According to GFN1-xTB (tight binding), MoRu8 (I4/mmm, No. 139) has a volume of 14.6 Å³ per atom.
According to HSE06, TaCr7 (I4/mmm) (at 6 GPa) has a volume of 11.7 Å³ per atom.
At the BLYP level, HfCr2N (Cmmm, No. 65) shows a volume of 12.9 Å³ per atom.
At the PBEsol level, K2CaBr4 (I4/mmm, No. 139) shows a volume of 36.5 Å³ per atom.
At the SevenNet-0 (machine-learned potential) level, La3CuPbS7 (P63, No. 173) shows a volume of 24.4 Å³ per atom.
According to MACE-MPA-0 (machine-learned potential), MnAl2Pb (P63/mmc, No. 194) has a volume of 18.7 Å³ per atom.
According to LDA, Co3Cu5 (P4/mmm) has a volume of 10.6 Å³ per atom.
At the SOGGA level, Nb4Cu3 (I4/mmm, No. 139) shows a volume of 14.9 Å³ per atom.